DFT results

the reaction Ru(C2H5)Cp(CO)* → Ru(C2H5)(CO)* + (Cp)* on Ru(0001) was studied in RPBE//rev-vdW-DF2 (remark: this method puts whole depositions too far uphill), where its reaction energy (each species adsorbed separately) equals -0.63 eV.